Simulation summary

compound	symmetry	system	theory	donor level below the CBM (HSE06) [eV]	HSE06 acceptor ionisation energy of the defect, measured from the top of the valence band [eV]	deepest defect level from the nearest band edge (HSE06) [eV]
SrSn3S4	Cm, no. 8	H at an interstitial site	the study of a defect in HSE06 (on r2SCAN+rVV10's structures)	0.68	1.03	0.68
LaTh3N5	P3m1, no. 156	H at an interstitial site	the study of a defect in HSE06 (on r2SCAN's structures)	1.02	0.89	0.89
ordered Na0.5Li0.5O	P63/mmc, no. 194	H at an interstitial site	the study of a defect in HSE06 (on r2SCAN's structures)	3.09	1.09	1.09